Simulation summary

Calculations on orthorhombic Lu2Ni2In (Cmmm, orthorhombic) (orientation average, monocrystalline, completely diffuse surface scattering, lattice constant a < b) with PBEsol + a Boltzmann size-effect model (remark: not checked against measurements; its bulk resistivity comes from a calculation that missed its lab check) yield an electrical resistivity as a 5 nm thin film at 295 K of 36.1 uOhm cm, an electrical resistivity as a 10 nm thin film at 295 K of 27.3 uOhm cm, an electrical resistivity as a 20 nm thin film at 295 K of 22.6 uOhm cm and an electrical resistivity as a 50 nm thin film at 295 K of 20.0 uOhm cm.